First-principles data

When cubic As1 N3 Sc4 (Pm-3m) is calculated with PET-OMAD-S (machine-learned potential) (remark: doubtful: the cell and its end members may not have kept one structure), the energy of mixing from ScN and ScAs in the Fm-3m structure is 494.4 meV/atom.